First-principles data

GaAl3As4 [R3m] by PET-OMAD-S (machine-learned potential) => C44 31.77 GPa, isotropic Poisson ratio (VRH) 0.269, empirical-model Hv 5.485 GPa, longitudinal wave velocity of the polycrystalline aggregate 5.302 km s⁻¹, v_t (polycrystal) 2.981 km s⁻¹, elastic Debye temperature θ_D 347.9 K